Within r2SCAN+rVV10, an isolated slab with 4 metal-atom layers built from bulk ferroelectric Pca21 HfO$_{2}$ in the (001) orientation (spontaneous polarization along c, (1×2) supercell, 1 O²⁻/52 Å² shifted from the − face to the + face) (remark: not checked against measurements; it may have no barrier to the lower form; rough, as the bare film leaves this phase; only metastable) is found to have a total-energy difference from the pristine slab per charge pair introduced at the surfaces (negative = stabilizing) of 2.544 eV. Within HSE06 on r2SCAN+rVV10 geometries, an isolated slab with 6 metal-atom layers built from bulk ferroelectric Pca21 ZrO$_{2}$ in the (011) orientation (P along c, adsorption of 1 OH⁻ on the P+ surface and 1 H⁺ on the P− surface per 38 Å²) (remark: not checked against measurements; the bare film is only metastable) is found to have a reaction energy ΔE per +/− charge pair deposited on the surfaces of the adsorbate-free slab, with H$_{2}$O as reactant (negative if downhill) of -2.815 eV.